First-principles data

Task: estimate the RPBE result for the (110) surface of Hg2SnSiAs4 (I-4) (remark: relaxed again to a volume 9% larger than its try's).
Answer: O adsorption energy (RPBE) 0.14 eV, RPBE adsorption energy of CO -0.03 eV and RPBE adsorption energy of O relative to that of CO 0.17 eV

Q: What does RPBE give for the (102) surface of MgTiPt2 (P4/mmm)?
A: The O adsorption energy (RPBE) is -1.51 eV.

Q: What does RPBE give for the Mn6Co5Ge (010) surface (Cmmm)?
A: The O adsorption energy (RPBE) is -0.85 eV, the C adsorption energy (RPBE) is 1.22 eV and the RPBE adsorption energy difference E_ads(C) − E_ads(O) is 2.06 eV.

Task: estimate the RPBE result for the Rh3S8 (02-21) surface (R-3) (slab: large).
Answer: O adsorption energy (RPBE) 0.68 eV

Q: What does RPBE give for the HfTaSe (001) surface (P4/nmm)?
A: The O adsorption energy (RPBE) is 2.116 eV.

Task: estimate the RPBE result for the LaAuAl3 (112) surface (I4mm) (slab: large).
Answer: O adsorption energy (RPBE) -1.821 eV

Task: estimate the RPBE result for the CePdAs (10-12) surface (P6_3/mmc).
Answer: O adsorption energy (RPBE) -1.86 eV, RPBE adsorption energy of CO -1.13 eV and RPBE adsorption energy of O relative to that of CO -0.74 eV

Task: estimate the RPBE result for the (0001) surface of LaScGe3 (P63/mmc).
Answer: O adsorption energy (RPBE) -1.716 eV

Task: estimate the RPBE result for the Sc3Fe4Ge4 (001) surface (Immm).
Answer: O adsorption energy (RPBE) -2.27 eV, C adsorption energy (RPBE) 1.48 eV and RPBE adsorption energy difference E_ads(C) − E_ads(O) 3.75 eV

Q: What does RPBE give for the Nb5B6 (010) surface (Cmmm)?
A: The O adsorption energy (RPBE) is -1.821 eV.

Task: estimate the RPBE result for the TlCu4Se3 (001) surface (P4/mmm) (remark: relaxed again to a volume 9% larger than its try's).
Answer: O adsorption energy (RPBE) 2.29 eV, RPBE adsorption energy of H2O -0.13 eV and RPBE adsorption energy of O relative to that of H2O 2.42 eV

Task: estimate the RPBE result for the CoMnN2 (11-20) surface (R3m) (slab: large).
Answer: O adsorption energy (RPBE) 0.744 eV

Q: What does RPBE give for the Ca3NiMnO6 (11-20) surface (R-3c)?
A: The O adsorption energy (RPBE) is 2.47 eV, the Cl adsorption energy (RPBE) is -0.96 eV and the RPBE adsorption energy difference E_ads(O) − E_ads(Cl) is 3.43 eV.

Q: What does RPBE give for Th2SbN2 (I4/mmm) (remark: −0.26 eV on another face)?
A: The O adsorption energy (RPBE) is -0.628 eV.

Q: What does RPBE give for the (110) surface of ZnGa2GeN4 (Pmn21)?
A: The O adsorption energy (RPBE) is 2.38 eV, the RPBE adsorption energy of CO is -0.16 eV and the RPBE adsorption energy of O relative to that of CO is 2.54 eV.

Q: What does RPBE give for the TaZnAl (100) surface (Amm2)?
A: The O adsorption energy (RPBE) is -1.42 eV, the RPBE adsorption energy of CO is -1.54 eV and the RPBE adsorption energy of O relative to that of CO is 0.12 eV.

Task: estimate the RPBE result for the W5Mo4 (110) surface (I4/mmm).
Answer: O adsorption energy (RPBE) -1.56 eV, C adsorption energy (RPBE) 1.18 eV and RPBE adsorption energy difference E_ads(C) − E_ads(O) 2.738 eV

Q: What does RPBE give for the TiTaC2 (10-14) surface (R-3m) (slab: large)?
A: The O adsorption energy (RPBE) is 0.59 eV.

Q: What does RPBE give for the Zr2Co12Si7 (10-10) surface (P-6)?
A: The O adsorption energy (RPBE) is -1.561 eV.

Task: estimate the RPBE result for the GaHf3N2 (0001) surface (P6_3/mmc) (slab: large).
Answer: O adsorption energy (RPBE) -3.29 eV

Task: estimate the RPBE result for the La4Bi2Te (001) surface (I4/mmm) (slab: large).
Answer: O adsorption energy (RPBE) -1.175 eV, RPBE adsorption energy of OOH 2.19 eV and RPBE adsorption energy of O relative to that of OOH -3.36 eV

Task: estimate the RPBE result for the (112) surface of Ag2Zn2Al (C2/c).
Answer: O adsorption energy (RPBE) -0.24 eV, RPBE adsorption energy of CO -0.22 eV and RPBE adsorption energy of O relative to that of CO -0.02 eV

Q: What does RPBE give for a (100)-oriented surface of lautite (CuAsS) (Pnma)?
A: The O adsorption energy (RPBE) is 1.51 eV, the RPBE adsorption energy of OH is 1.10 eV and the RPBE adsorption energy of O relative to that of OH is 0.42 eV.

Task: estimate the RPBE result for the (110) surface of InBi (F-43m) (remark: relaxed again to a volume 11% larger than its try's).
Answer: O adsorption energy (RPBE) 1.13 eV, RPBE adsorption energy of CO -0.03 eV and RPBE adsorption energy of O relative to that of CO 1.16 eV

Task: estimate the RPBE result for the (110) surface of Y2HgTl (Fm-3m).
Answer: O adsorption energy (RPBE) -2.668 eV

Q: What does RPBE give for the (010) surface of Ti4GeSi7 (P-1)?
A: The O adsorption energy (RPBE) is -0.525 eV.

Task: estimate the RPBE result for Ti8N5 (P-4m2) (remark: −3.06 eV on another face).
Answer: O adsorption energy (RPBE) -2.84 eV

Task: estimate the RPBE result for the A15 Zr3Sn (100) surface (Pm-3n).
Answer: O adsorption energy (RPBE) -3.06 eV, RPBE adsorption energy of CO -2.49 eV and RPBE adsorption energy of O relative to that of CO -0.57 eV

Q: What does RPBE give for the CeMgPd (30-31) surface (P-62m)?
A: The O adsorption energy (RPBE) is -2.81 eV, the RPBE adsorption energy of CO is -1.98 eV and the RPBE adsorption energy of O relative to that of CO is -0.834 eV.

Task: estimate the RPBE result for the (111) surface of LaNi (Cmcm) (slab: large).
Answer: O adsorption energy (RPBE) -2.31 eV

Q: What does RPBE give for the Fe4AlGe (31-2) surface (C2/m)?
A: The O adsorption energy (RPBE) is -0.549 eV.

Q: What does RPBE give for the (100) surface of Th2Se3 (Pnma) (slab: large)?
A: The O adsorption energy (RPBE) is -3.223 eV.